We ran DFT-HSE06 on nitrogen substituting for oxygen together with added fluorine near the amorphous Al2O3/amorphous InGaZnO4 interface (6.5 angstroms inside the InGaZnO4 (amorphous) from interface 1) (remark: one site in one model; includes a wider rearrangement of the stack; an unsure charge correction; its depth differs with its charge; not checked against measurements) and found that its binding energy (positive if bound) relative to interstitial F 6.3 Å into the amorphous InGaZnO4 (Fermi level at the VBM of amorphous InGaZnO4) is 1.74 eV and its binding energy (positive if bound) relative to interstitial F 6.3 Å into the amorphous InGaZnO4 (Fermi level at mid-gap of amorphous InGaZnO4) is 1.74 eV.